Simulation summary

## hydroxylated α-cristobalite SiO2(101) (4.9 OH/nm², single silanols), etch step (*O)3HfF + H2O(g) → (*O)2HfF(OH)···*OH (H2O adding across the Hf-O back bond; Hf in place of the reacting Si atom), A_cell = 1.63 nm²
transition-state theory on RPBE//r2SCAN+rVV10 results
remark: r2SCAN+rVV10 missed its lab check on barriers
log10 of the rate of crossing the barrier in s⁻¹ (from the gas at 1 Torr, per free site, 250 °C): -0.4
log10 of the rate of crossing the barrier in s⁻¹ (from the gas at 1 Torr, per free site, 600 °C): 0.7
log10 of the rate constant of crossing the barrier in s⁻¹ (from the adsorbed state, 25 °C): 1.2
log10 of the rate constant of crossing the barrier in s⁻¹ (from the adsorbed state, 250 °C): 6.3
log10 of the rate constant of crossing the barrier in s⁻¹ (from the adsorbed state, 600 °C): 9.1

## silicon (001)-2x1 passivated with chlorine except at the sites involved, reaction SiHCl3(g) → SiCl3* + H* (dissociative adsorption) at the two atoms of one dimer (bare Si and bare Si), A_cell = 2.36 nm²
transition-state theory on HSE06-D3(BJ)//r2SCAN+rVV10 with a ωB97M-V cluster correction results
remark: r2SCAN+rVV10 missed its lab check on barriers
log10 of the rate of crossing the barrier in s⁻¹ (from the gas at 1 Torr, per free site, 400 °C): -0.6
log10 of the rate of crossing the barrier in s⁻¹ (from the gas at 1 Torr, per free site, 600 °C): -0.1
log10 of the rate of crossing the barrier in s⁻¹ (from the gas at 1 Torr, per free site, 800 °C): 0.2
log10 of the rate of crossing the barrier in s⁻¹ (from the gas at 1 Torr, per free site, 1000 °C): 0.4
log10 of the rate constant of crossing the barrier in s⁻¹ (from the adsorbed state, 400 °C): 5.5
log10 of the rate constant of crossing the barrier in s⁻¹ (from the adsorbed state, 600 °C): 7.0